Calculated properties

Task: estimate the HISS result for Zn₃SSe₂(010) surface (Cc) (11.8 Å thick).
Answer: calculated band gap 3.4 eV